DFT results

Formula; Case; Functional; Remark; Mean Cu-Ti bond length between added atoms and substrate [Å]
fcc Cu(111) surface covered by a thin TiN layer quenched from the melt; overlayer of 43 atoms/nm², configurational average (n = 2), 89 Å² surface supercell; r²SCAN; a learned potential made the layer; 2.92